Calculations on La6Rh3P in P2_1/m, no. 11 with r2SCAN yield a La 5d PDOS at EF (states/eV/La atom) of 0.65, a La 4f PDOS at EF (states/eV/La atom) of 0.062, a Rh 4d PDOS at EF (states/eV/Rh atom) of 0.10 and a P 3p PDOS at EF (states/eV/P atom) of 0.16.